Simulation summary

- Tb3Be2Ge4 (C2/m, #12): r²SCAN modulus of rigidity 61 GPa, E-modulus 150 GPa
- Mg5Te4S (I-4m2, #119), start: r²SCAN: G₀W₀@r2SCAN smallest direct energy gap from single-shot GW with r²SCAN orbitals and eigenvalues 3.93 eV, r2SCAN-based G0W0 direct–fundamental gap difference 0.00 eV
- Sn3GeO8 (Immm, #71): r²SCAN modulus of rigidity 102 GPa, E-modulus 264 GPa
- (20-21) HfZr3N2 surface (P-3m1, #164): r²SCAN work function 3.47 eV
- lanthanum hafnate (P21, #4): HSE calculated bandgap 5.96 eV [measured: La2Hf2O7 (Fd-3m): band gap 5.6 eV (film, photoconductivity)]
- Ta2SiC (P63/mmc, #194), dilute Zr dopant: r²SCAN dilute heat of solution of Zr -1.42 eV, enthalpy of solution of Zr at saturation 0.63 eV, Zr-induced volume change per dopant atom 3.9 Å^3
- CsHg2Bi (Pnma, #62): r²SCAN density 6.87 g/cm^3, formation energy with respect to competing phases 114 meV atom⁻¹, E_coh 1.18 eV atom⁻¹, electronic density of states at the Fermi level N(E_F) 0.10 per eV per atom
- In2GeI8 (C2/m): r2SCAN+rVV10 magnetic moment 0.00 μB/atom
- Pd5InAs (P4/mmm): GGA-PBEsol atomic volume 15.8 Å³ per atom
- (331) MgHfIr2 surface (Fm-3m, #225): r²SCAN work function 4.15 eV
- NaBaMn4As4 (Cmmm, #65): r²SCAN site magnetic moment (max.) 3.84 μB, magnetisation μ_0M 0.00 T, Fermi-level spin polarization magnitude 0.00 %, ferromagnetic stabilization energy relative to the lowest competing magnetic order -334 meV per magnetic atom
- Fe5GeB2 (I4/mcm), interstitial Fe: r²SCAN binding energy for single-Fe insertion -2.17 eV, change in cell volume induced by one extra iron atom 15.0 Å^3, change in the cell's net magnetic moment due to a single iron interstitial 1.93 μB